Relaxed structures from a DFT study of Se on Si's site at the 30° Shockley partial in Si (Fd-3m)

They can include metastable forms and reference structures, such as a clean host or a free molecule. Learned potentials proposed many of the starting structures, and made any amorphous part.

The defect in the dipole's cell (SeSi575), relaxed in r2SCAN:
576
Lattice="20.5541 -18.8822 0.9265 19.5229 18.8822 -0.7957 0 0 15.3992" pbc="T T T"
Si 11.993 9.034 -0.319
Si 27.573 9.81 -0.252
Si 16.498 5.891 -0.152
Si 25.385 6.668 -0.168
Si 25.364 9.017 -0.18
Si 14.233 9.815 -0.205
Si 14.259 12.183 -0.186
Si 16.548 3.534 -0.084
Si 23.227 3.528 -0.063
Si 23.174 5.881 -0.119
Si 18.723 6.669 -0.122
Si 18.706 9.025 -0.14
Si 20.93 9.807 -0.134
Si 20.94 12.163 -0.108
Si 23.16 12.948 -0.132
Si 16.502 12.956 -0.118
Si 23.196 15.305 -0.069
Si 21.019 2.74 -0.041
Si 16.559 15.316 -0.044
Si 18.802 16.108 -0.02
Si 12.379 -0.413 0.14
Si 18.917 -0.398 0.087
Si 14.549 0.389 0.069
Si 21.123 0.386 0.072
Si 12.422 -2.781 0.265
Si 25.755 -2.742 0.253
Si 28.094 -6.653 0.399
Si 10.289 -6.04 0.435
Si 10.285 -3.73 0.435
Si 30.336 -3.438 0.43
Si 30.333 -5.833 0.501
Si 8.052 -6.737 0.561
Si 5.88 -2.772 0.669
Si 32.619 -2.738 0.804
Si 5.959 -0.391 0.842
Si 3.797 0.41 0.932
Si 39.541 -0.406 1.072
Si 37.341 0.395 1.131
Se 30.867 0.598 1.075
Si 33.02 -0.407 1.179
Si 4.067 2.765 1.158
Si 6.335 3.531 1.239
Si 6.378 5.896 1.316
Si 33.155 3.592 1.407
Si 33.128 5.939 1.468
Si 8.627 6.651 1.516
Si 30.923 2.941 1.581
Si 28.713 6.686 1.641
Si 28.695 9.033 1.649
Si 10.875 9.846 1.579
Si 9.188 -0.626 1.715
Si 10.951 2.695 1.679
Si 13.136 5.882 1.68
Si 26.507 5.891 1.747
Si 15.356 9.034 1.735
Si 13.173 3.518 1.761
Si 26.552 3.539 1.802
Si 19.841 5.881 1.812
Si 15.366 6.672 1.758
Si 22.059 6.664 1.803
Si 22.038 9.016 1.788
Si 17.589 9.811 1.781
Si 24.254 9.797 1.752
Si 24.255 12.146 1.774
Si 17.608 12.17 1.808
Si 19.838 12.953 1.826
Si 28.832 -0.393 1.946
Si 17.678 2.744 1.864
Si 24.353 2.742 1.863
Si 19.896 3.526 1.871
Si 19.89 15.31 1.896
Si 22.116 16.106 1.879
Si 15.596 -0.401 2.042
Si 22.277 -0.401 1.993
Si 11.247 0.368 2.036
Si 17.8 0.391 2.006
Si 24.487 0.389 1.969
Si 17.962 -16.117 2.094
Si 20.19 -15.321 2.075
Si 20.24 -12.962 2.148
Si 20.177 -3.537 2.114
Si 15.724 -2.756 2.128
Si 22.394 -2.754 2.121
Si 15.823 -12.168 2.196
Si 22.472 -12.176 2.165
Si 15.819 -9.816 2.225
Si 22.49 -9.814 2.195
Si 18.036 -9.031 2.19
Si 24.725 -9.032 2.243
Si 18.014 -6.677 2.178
Si 24.718 -6.666 2.222
Si 13.57 -5.91 2.242
Si 20.231 -5.892 2.169
Si 13.527 -3.556 2.191
Si 26.914 -3.502 2.219
Si 11.389 -9.073 2.349
Si 26.955 -5.874 2.298
Si 9.171 -2.886 2.326
Si 29.172 -2.71 2.312
Si 29.201 -9.848 2.402
Si 11.376 -6.733 2.37
Si 31.448 -6.651 2.468
Si 6.943 -5.957 2.499
Si 6.963 -3.619 2.543
Si 33.697 -5.899 2.656
Si 33.74 -3.534 2.744
Si 7.259 0.366 2.693
Si 36.005 -2.768 2.814
Si 2.732 -0.408 2.848
Si 0.547 0.399 2.896
Si 36.207 -0.406 3.037
Si 7.479 2.707 3.148
Si 34.019 0.426 3.157
Si 34.18 2.785 3.325
Si 32.034 6.692 3.424
Si 9.749 3.435 3.535
Si 9.753 5.827 3.476
Si 29.829 5.901 3.542
Si 11.992 9.035 3.532
Si 29.851 3.544 3.604
Si 11.988 6.653 3.577
Si 14.23 9.821 3.647
Si 27.582 9.811 3.584
Si 14.318 2.737 3.728
Si 27.656 2.763 3.731
Si 16.494 5.886 3.699
Si 23.181 5.881 3.725
Si 18.72 6.666 3.728
Si 25.393 6.669 3.678
Si 18.706 9.024 3.709
Si 25.369 9.02 3.666
Si 20.93 9.807 3.715
Si 14.251 12.192 3.671
Si 20.946 12.165 3.739
Si 23.169 12.95 3.714
Si 16.496 12.958 3.733
Si 21.027 2.74 3.804
Si 16.543 3.528 3.767
Si 23.235 3.527 3.782
Si 16.548 15.317 3.812
Si 23.218 15.308 3.776
Si 18.79 16.108 3.831
Si 18.951 -0.398 3.921
Si 25.614 -0.4 3.906
Si 14.439 0.386 3.948
Si 21.154 0.387 3.904
Si 27.823 0.419 3.906
Si 21.281 -16.115 3.99
Si 16.877 -15.317 4.043
Si 23.521 -15.32 4.016
Si 19.054 -2.752 4.028
Si 12.227 -0.43 4.045
Si 16.912 -12.961 4.11
Si 23.578 -12.961 4.092
Si 19.134 -12.174 4.081
Si 19.145 -9.817 4.112
Si 21.37 -9.033 4.116
Si 21.353 -6.675 4.102
Si 16.9 -5.898 4.104
Si 23.58 -5.894 4.131
Si 16.847 -3.544 4.052
Si 23.53 -3.536 4.065
Si 12.416 -2.776 4.121
Si 25.756 -2.747 4.113
Si 25.819 -12.186 4.158
Si 12.506 -9.853 4.241
Si 25.844 -9.818 4.182
Si 14.711 -9.042 4.163
Si 14.691 -6.69 4.154
Si 28.083 -9.036 4.298
Si 28.091 -6.655 4.255
Si 10.246 -5.918 4.29
Si 10.227 -3.557 4.297
Si 30.346 -3.443 4.321
Si 8.046 -6.726 4.405
Si 30.327 -5.833 4.357
Si 5.921 -2.793 4.51
Si 6.136 -0.43 4.632
Si 32.618 -2.714 4.662
Si 3.929 0.392 4.738
Si 39.502 -0.406 4.924
Si 32.843 -0.374 5.027
Si 37.311 0.395 4.985
Si 4.086 2.756 4.997
Si 6.348 3.521 5.073
Si 6.387 5.89 5.157
Si 33.108 3.602 5.286
Si 33.133 5.938 5.334
Si 8.632 6.65 5.361
Si 10.876 9.849 5.429
Si 10.923 2.681 5.543
Si 30.938 2.776 5.526
Si 13.127 5.872 5.532
Si 28.711 6.688 5.483
Si 28.695 9.032 5.485
Si 13.159 3.503 5.615
Si 26.505 5.891 5.597
Si 15.36 6.665 5.607
Si 22.061 6.662 5.648
Si 15.355 9.029 5.581
Si 22.038 9.015 5.635
Si 17.589 9.808 5.629
Si 24.254 9.795 5.6
Si 24.251 12.143 5.627
Si 17.684 2.745 5.709
Si 24.349 2.741 5.713
Si 19.9 3.527 5.717
Si 26.547 3.54 5.661
Si 19.844 5.881 5.658
Si 17.611 12.167 5.654
Si 19.841 12.953 5.671
Si 19.896 15.311 5.737
Si 22.124 16.108 5.718
Si 15.63 -0.402 5.846
Si 22.266 -0.403 5.843
Si 17.825 0.392 5.825
Si 24.472 0.388 5.82
Si 17.955 -16.12 5.949
Si 20.183 -15.32 5.928
Si 28.942 -0.354 5.851
Si 20.235 -12.963 5.999
Si 22.464 -12.175 6.016
Si 22.485 -9.817 6.045
Si 18.037 -9.029 6.042
Si 18.013 -6.676 6.032
Si 20.231 -5.892 6.021
Si 13.533 -3.56 6.038
Si 20.176 -3.537 5.964
Si 15.73 -2.757 5.968
Si 22.393 -2.755 5.971
Si 11.092 0.348 5.985
Si 15.821 -12.164 6.053
Si 15.821 -9.814 6.079
Si 24.717 -9.037 6.094
Si 24.709 -6.675 6.073
Si 13.575 -5.914 6.082
Si 26.908 -3.522 6.073
Si 11.389 -9.078 6.169
Si 11.379 -6.739 6.168
Si 26.94 -5.885 6.151
Si 29.128 -2.693 6.165
Si 31.046 0.552 6.172
Si 29.203 -9.848 6.25
Si 31.447 -6.65 6.32
Si 9.146 -2.876 6.303
Si 6.938 -5.961 6.352
Si 6.945 -3.623 6.421
Si 33.692 -5.881 6.515
Si 33.73 -3.509 6.596
Si 2.776 -0.404 6.646
Si 7.097 0.395 6.644
Si 36.003 -2.757 6.669
Si 0.581 0.398 6.706
Si 36.22 -0.399 6.91
Si 9.145 -0.623 6.957
Si 34.012 0.384 6.977
Si 7.451 2.725 7.017
Si 34.171 2.752 7.163
Si 9.747 5.833 7.329
Si 32.02 6.719 7.276
Si 9.734 3.444 7.39
Si 29.818 3.622 7.418
Si 29.803 5.956 7.413
Si 11.985 6.653 7.427
Si 11.993 9.034 7.38
Si 27.573 9.808 7.423
Si 16.499 5.89 7.547
Si 25.385 6.668 7.526
Si 25.364 9.016 7.514
Si 14.233 9.817 7.494
Si 14.258 12.185 7.511
Si 14.331 2.737 7.573
Si 27.652 2.764 7.588
Si 16.55 3.533 7.614
Si 23.228 3.527 7.631
Si 23.175 5.88 7.574
Si 18.725 6.668 7.575
Si 18.707 9.024 7.558
Si 20.931 9.806 7.563
Si 20.941 12.163 7.589
Si 23.161 12.948 7.564
Si 16.503 12.955 7.579
Si 16.563 15.314 7.649
Si 23.197 15.304 7.628
Si 27.748 0.408 7.708
Si 21.02 2.74 7.654
Si 18.806 16.107 7.678
Si 21.29 -16.117 7.832
Si 12.38 -0.413 7.838
Si 18.921 -0.398 7.776
Si 25.566 -0.399 7.772
Si 14.551 0.389 7.766
Si 21.129 0.386 7.754
Si 16.863 -15.327 7.897
Si 23.53 -15.324 7.856
Si 23.581 -12.965 7.935
Si 19.131 -12.178 7.933
Si 16.841 -3.538 7.903
Si 23.524 -3.541 7.917
Si 19.049 -2.751 7.878
Si 16.911 -12.969 7.961
Si 25.824 -12.194 8.003
Si 19.144 -9.821 7.962
Si 25.844 -9.825 8.029
Si 14.707 -9.033 8.013
Si 21.367 -9.036 7.967
Si 14.683 -6.684 8.006
Si 21.35 -6.679 7.953
Si 16.894 -5.892 7.955
Si 23.575 -5.898 7.982
Si 12.423 -2.781 7.963
Si 25.744 -2.749 7.96
Si 12.494 -9.819 8.095
Si 28.082 -9.04 8.148
Si 28.086 -6.661 8.104
Si 10.29 -6.04 8.131
Si 10.285 -3.731 8.132
Si 8.052 -6.739 8.246
Si 30.32 -5.833 8.206
Si 30.323 -3.445 8.151
Si 5.88 -2.772 8.365
Si 32.58 -2.685 8.506
Si 5.956 -0.391 8.539
Si 3.793 0.41 8.629
Si 39.571 -0.41 8.765
Si 37.386 0.394 8.812
Si 32.775 -0.328 8.876
Si 4.067 2.764 8.856
Si 6.335 3.531 8.939
Si 6.378 5.896 9.016
Si 33.114 3.592 9.117
Si 33.132 5.933 9.171
Si 8.627 6.65 9.216
Si 30.895 2.884 9.346
Si 28.682 6.748 9.33
Si 28.68 9.077 9.342
Si 10.876 9.846 9.277
Si 9.187 -0.626 9.413
Si 10.951 2.695 9.378
Si 13.136 5.881 9.378
Si 26.496 5.902 9.449
Si 15.358 9.033 9.431
Si 24.254 9.798 9.448
Si 13.174 3.518 9.46
Si 26.535 3.549 9.506
Si 19.842 5.881 9.509
Si 15.368 6.67 9.456
Si 22.06 6.663 9.499
Si 22.038 9.016 9.485
Si 17.592 9.809 9.48
Si 24.255 12.147 9.472
Si 17.611 12.168 9.505
Si 19.841 12.951 9.524
Si 17.679 2.745 9.562
Si 24.339 2.747 9.566
Si 19.897 3.526 9.569
Si 19.895 15.308 9.592
Si 22.12 16.105 9.578
Si 15.6 -0.4 9.738
Si 22.243 -0.402 9.693
Si 28.816 -0.378 9.665
Si 11.246 0.367 9.735
Si 17.805 0.392 9.7
Si 24.433 0.393 9.669
Si 17.973 -16.12 9.79
Si 20.195 -15.32 9.773
Si 20.242 -12.964 9.846
Si 20.173 -3.538 9.814
Si 15.726 -2.754 9.826
Si 22.388 -2.755 9.821
Si 15.819 -12.163 9.898
Si 22.471 -12.179 9.864
Si 15.821 -9.813 9.926
Si 22.486 -9.82 9.894
Si 18.036 -9.029 9.889
Si 24.718 -9.041 9.943
Si 18.013 -6.676 9.878
Si 24.706 -6.679 9.922
Si 13.571 -5.906 9.94
Si 20.229 -5.893 9.869
Si 13.528 -3.553 9.89
Si 26.896 -3.527 9.923
Si 11.386 -9.063 10.048
Si 26.936 -5.889 10.001
Si 9.171 -2.886 10.024
Si 29.119 -2.703 10.005
Si 30.876 0.625 9.952
Si 29.202 -9.849 10.101
Si 11.376 -6.726 10.069
Si 31.451 -6.654 10.16
Si 6.944 -5.96 10.191
Si 6.963 -3.621 10.239
Si 33.698 -5.887 10.348
Si 33.74 -3.517 10.408
Si 7.256 0.364 10.393
Si 36.015 -2.769 10.504
Si 2.739 -0.409 10.551
Si 0.557 0.398 10.598
Si 36.285 -0.415 10.714
Si 34.106 0.369 10.763
Si 7.479 2.706 10.848
Si 34.198 2.747 10.991
Si 32.028 6.712 11.115
Si 9.749 3.434 11.234
Si 29.794 3.72 11.246
Si 9.754 5.826 11.175
Si 29.785 6.029 11.245
Si 11.994 9.033 11.229
Si 11.989 6.651 11.276
Si 14.232 9.82 11.342
Si 27.572 9.831 11.288
Si 14.319 2.737 11.427
Si 27.655 2.769 11.423
Si 16.495 5.886 11.398
Si 23.175 5.886 11.427
Si 18.722 6.666 11.427
Si 25.384 6.678 11.378
Si 18.707 9.024 11.409
Si 25.364 9.028 11.367
Si 20.932 9.806 11.414
Si 14.255 12.19 11.358
Si 20.947 12.164 11.44
Si 23.17 12.949 11.415
Si 16.5 12.954 11.43
Si 21.019 2.743 11.507
Si 16.544 3.527 11.467
Si 23.225 3.533 11.484
Si 16.557 15.312 11.498
Si 23.218 15.307 11.477
Si 18.797 16.105 11.529
Si 18.942 -0.397 11.626
Si 25.515 -0.398 11.622
Si 14.442 0.387 11.647
Si 21.14 0.39 11.611
Si 27.688 0.401 11.56
Si 21.286 -16.115 11.688
Si 16.88 -15.32 11.734
Si 23.525 -15.32 11.717
Si 19.053 -2.751 11.729
Si 12.229 -0.428 11.744
Si 16.916 -12.963 11.803
Si 23.579 -12.961 11.792
Si 19.136 -12.175 11.779
Si 19.145 -9.818 11.811
Si 21.368 -9.035 11.816
Si 21.348 -6.678 11.803
Si 16.902 -5.894 11.804
Si 23.573 -5.898 11.831
Si 16.846 -3.541 11.752
Si 23.52 -3.542 11.768
Si 12.417 -2.774 11.821
Si 25.738 -2.745 11.809
Si 25.82 -12.186 11.858
Si 12.509 -9.838 11.94
Si 25.845 -9.818 11.881
Si 14.713 -9.031 11.86
Si 14.692 -6.682 11.853
Si 28.084 -9.037 11.998
Si 28.092 -6.657 11.951
Si 10.245 -5.914 11.991
Si 30.33 -5.836 12.048
Si 10.226 -3.553 11.997
Si 30.343 -3.448 11.986
Si 8.041 -6.712 12.107
Si 5.923 -2.797 12.211
Si 32.63 -2.728 12.338
Si 6.137 -0.434 12.335
Si 3.93 0.39 12.444
Si 30.918 0.623 12.417
Si 39.521 -0.41 12.634
Si 32.983 -0.396 12.678
Si 37.337 0.397 12.676
Si 4.087 2.755 12.699
Si 6.349 3.521 12.774
Si 33.137 3.61 12.936
Si 6.387 5.89 12.858
Si 33.142 5.947 13.016
Si 30.933 2.873 13.076
Si 8.632 6.649 13.061
Si 10.877 9.846 13.127
Si 10.924 2.681 13.243
Si 13.127 5.872 13.232
Si 28.683 6.744 13.192
Si 28.682 9.074 13.201
Si 13.159 3.503 13.315
Si 26.539 3.548 13.343
Si 26.495 5.901 13.298
Si 15.361 6.665 13.306
Si 15.355 9.03 13.28
Si 22.037 9.016 13.338
Si 17.59 9.807 13.33
Si 24.252 9.797 13.304
Si 24.251 12.145 13.33
Si 28.977 -0.348 13.411
Si 17.682 2.746 13.412
Si 24.34 2.749 13.416
Si 19.897 3.528 13.421
Si 19.843 5.882 13.361
Si 22.06 6.664 13.352
Si 17.611 12.167 13.354
Si 19.842 12.953 13.372
Si 19.896 15.311 13.438
Si 22.125 16.107 13.421
Si 15.629 -0.401 13.549
Si 17.823 0.393 13.531
Si 24.43 0.395 13.535
Si 17.966 -16.117 13.638
Si 20.191 -15.318 13.626
Si 22.237 -0.402 13.56
Si 20.239 -12.96 13.697
Si 15.828 -12.156 13.742
Si 22.468 -12.172 13.716
Si 22.488 -9.813 13.745
Si 18.039 -9.026 13.741
Si 18.013 -6.674 13.732
Si 20.23 -5.892 13.722
Si 13.533 -3.557 13.739
Si 20.173 -3.537 13.667
Si 15.73 -2.755 13.669
Si 22.388 -2.754 13.674
Si 11.093 0.348 13.685
Si 15.824 -9.808 13.775
Si 24.722 -9.032 13.794
Si 24.715 -6.669 13.771
Si 13.576 -5.909 13.783
Si 26.949 -5.875 13.846
Si 26.916 -3.507 13.765
Si 29.15 -2.681 13.831
Si 29.203 -9.85 13.949
Si 11.388 -9.069 13.869
Si 11.379 -6.732 13.869
Si 31.45 -6.653 14.011
Si 9.146 -2.876 14.004
Si 6.937 -5.961 14.061
Si 6.946 -3.624 14.126
Si 33.698 -5.899 14.207
Si 33.746 -3.531 14.271
Si 7.099 0.393 14.345
Si 36.012 -2.772 14.359
Si 2.775 -0.405 14.355
Si 0.578 0.397 14.419
Si 36.234 -0.412 14.59
Si 34.049 0.41 14.638
Si 9.147 -0.623 14.659
Si 7.451 2.725 14.717
Si 34.187 2.774 14.831
Si 29.828 3.614 15.045
Si 9.747 5.833 15.029
Si 32.03 6.719 14.961
Si 9.734 3.444 15.09
Si 29.814 5.957 15.076
Si 11.985 6.653 15.127
Si 27.805 0.416 15.341
Si 14.33 2.737 15.274
Si 27.658 2.772 15.267
Si 25.599 -0.394 15.444
Si 21.29 -16.116 15.534
Si 16.882 -15.317 15.585
Si 23.531 -15.323 15.558
Si 23.582 -12.963 15.636
Si 19.136 -12.174 15.631
Si 16.84 -3.538 15.604
Si 23.53 -3.536 15.616
Si 19.048 -2.751 15.58
Si 16.915 -12.96 15.653
Si 25.825 -12.191 15.703
Si 19.147 -9.817 15.661
Si 25.848 -9.82 15.728
Si 14.709 -9.033 15.711
Si 21.371 -9.032 15.667
Si 14.683 -6.684 15.706
Si 21.355 -6.675 15.652
Si 16.893 -5.892 15.655
Si 23.582 -5.893 15.68
Si 12.496 -9.818 15.791
Si 28.087 -9.036 15.846
